orthorhombic GaInS3 (Cmc2_1, #36), at T = 300 K; r²SCAN+rVV10; κ_L ∥ a (within one 100 nm grain): 4.6 W/(m·K); b-axis κ_ph within one 100 nm crystallite: 0.58 W/(m·K); c-axis κ_ph within one 100 nm crystallite: 3.2 W/(m·K)
tetragonal AuLaO (P4/nmm, #129); r²SCAN+SOC (remark: The undoped crystal's own electrons and holes change the coefficient by 10 μV/K or more up to 10¹⁹ per cm³ at 600 K and up to 10²⁰ at 900 K, and the second set's often at heavier doping and lower temperature too. Those values, of which some even have their sign reversed, hang on the gap, and on giving electrons and holes the same relaxation time. r2SCAN usually makes a gap too narrow. HSE06 gives these bands a gap of 0.34 eV); undoped electrical conductivity over relaxation time along the a axis at 300 K: 0.0010 ×10¹⁸ per Ω m s; undoped electrical conductivity over relaxation time along the a axis at 600 K: 0.21 ×10¹⁸ per Ω m s; undoped electrical conductivity over relaxation time along the a axis at 900 K: 1.6 ×10¹⁸ per Ω m s; relaxation-time-normalized electrical conductivity of the undoped crystal parallel to the c axis at 300 K: 0.00090 ×10¹⁸ per Ω m s; relaxation-time-normalized electrical conductivity of the undoped crystal parallel to the c axis at 600 K: 0.13 ×10¹⁸ per Ω m s; relaxation-time-normalized electrical conductivity of the undoped crystal parallel to the c axis at 900 K: 0.66 ×10¹⁸ per Ω m s
YNbRh2Sb2 (Pmn21); r²SCAN (remark: signs depend on the cell's orientation); SHG tensor component d33: -49.9 pm/V; SHG tensor component d31: 27.0 pm/V; SHG tensor component d32: -8.88 pm/V
monoclinic CdCu2GeS3Te (Cm, #8), p-type carriers; r²SCAN+SOC (remark: The undoped crystal's own electrons and holes change the coefficient by 10 μV/K or more up to 10¹⁸ per cm³ at 600 K and up to 10¹⁹ at 900 K, and the second set's often at heavier doping and lower temperature too. Those values, of which some even have their sign reversed, hang on the gap, and on giving electrons and holes the same relaxation time. r2SCAN usually makes a gap too narrow. HSE06 gives these bands a gap of 1.17 eV); thermopower S with 1e+18 carriers/cm³ at 900 K: -138 uV/K; thermopower S with 1e+19 carriers/cm³ at 900 K: 320 uV/K; thermopower S with 1e+20 carriers/cm³ at 900 K: 350 uV/K; thermopower S with 1e+21 carriers/cm³ at 900 K: 172 uV/K
IOF3 (P212121), holes; r²SCAN+SOC; thermopower S with 1e+18 carriers/cm³ at 600 K: 676 uV/K; thermopower S with 1e+19 carriers/cm³ at 600 K: 478 uV/K; thermopower S with 1e+20 carriers/cm³ at 600 K: 283 uV/K; thermopower S with 1e+21 carriers/cm³ at 600 K: 115 uV/K
monoclinic Ga7N8Sc (Cm, #8); r²SCAN; high-frequency dielectric constant ε_∞: 5.61; ionic dielectric constant: 4.85; real part of the refractive index: 2.37; n_max − n_min: 0.028; below-bandgap Fresnel reflectance: 0.165; high-frequency polarizability α_∞: 27.2 Å³ per formula unit
trigonal F9Ir2Ni (P321, #150); r²SCAN+U (remark: without LO-TO splitting); highest-frequency Γ mode without LO–TO splitting: 651 1/cm
monoclinic Lu2O7Si2 (P2_1/c, #14); r²SCAN; total (electronic + ionic) dielectric constant: 9.0